Computed values

[VO(OH)3](aq) + C2H2O4 ⇌ [VO(C2O4)(OH)(H2O)2](aq), ligand, in any protonation state: oxalate by r²SCAN-D4/SMD//B3LYP-D4 with no outer waters (remark: not checked against measurements, and ωB97M-V/SMD's mean absolute error on binding constants is 8.1 log units) => common logarithm of the reaction equilibrium constant at 25 °C 1.7
single Fe atom on suspended single-layer 1T-ZrS2 with one V_S in the top face by RPBE on r²SCAN+rVV10 geometries (remark: the same calculation in r2SCAN+rVV10 missed its lab check) => binding energy at the global-minimum site with respect to the free atom, positive if bound 3.59 eV, ΔE_TS for atom permeation, referenced to the gas-phase atom -1.41 eV, lowest-energy-site energy with respect to an adatom on the pristine monolayer -0.01 eV, energy at the through-sheet saddle point with respect to an adatom on the defect-free sheet 2.17 eV
Si substituting for Al at the Σ3 (112)[1-10] symmetric tilt grain boundary in L12 Al3Sc, 0.61 solutes per nm² of boundary by DFT-r2SCAN (remark: not checked against measurements) => segregation energy from the same sort of site in bulk Al3Sc (negative if bound) at the most stable site -0.65 eV
beta-silicon nitride, Er substituting for Si (ErSi), -1 charge state, 1 × 10²⁰ defects per cm³, excluding scattering by free carriers, isotropic average by PBEsol (partly with r²SCAN force constants) + T-matrix and Boltzmann transport (remark: the same calculation in r2SCAN missed its lab check on dopants that give free carriers; the defect's scattering is probably a little low; this method makes the pure crystal's conductivity far too high; a defect's relative effect may be much too large) => decrease in the lattice contribution to the thermal conductivity at 300 K 74 %
low-density a-InGaZnO4 model with ρ = 5.24 g·cm⁻³, O atom (bonded to 2 In and 2 Zn at 2.03 to 2.16 Å), melt-quench model no. 2, without defects by LAK on r²SCAN geometries (remark: such values missed their lab check; a learned potential made the glass; the sign means little, as η is near 1) => ¹⁷O quadrupolar coupling constant C_Q -2.15 MHz
the reaction SiCl4* → SiCl3* + Cl* on Si-terminated TaSi2(10-12) by RPBE//rev-vdW-DF2 => E_TS relative to the gas-phase reactant 1.01 eV
N on O's site in amorphous Ga2O3, at an O site originally bonded to Ga at 1.86 Å, Ga at 1.86 Å, Ga at 1.91 Å by DFT-r2SCAN (remark: a learned potential made the glass; not checked against measurements, and a related check on crystals missed; the RPA puts such levels lower in energy; one site in one model; includes a lasting rearrangement of the glass) => E_c − ε(1+/1-) 0.95 eV
alpha-Ti [P63/mmc], Cu on Ti's site next to a vacancy of Ti, in the lowest form on its migration path by DFT-PBEsol => m_loc (solute) 0.0 μ_B, ΔM_tot (defective minus pristine cell) 0.0 μ_B